At the HSE06 level, a substitutional beryllium impurity at the magnesium site (BeMg) in MgCd₃SSe₃ (No. 8) (1 out of 4) shows a theoretical widest gap near the Fermi level of 1.999 eV and a theoretical gap between filled and empty levels of 1.999 eV.
According to LDA, a substitutional nickel impurity at the cobalt site (NiCo) in CoAuSn₆ (No. 148) (1 out of 4) has a density of states within about 0.4 eV of the Fermi level of 0.488 states/eV per atom.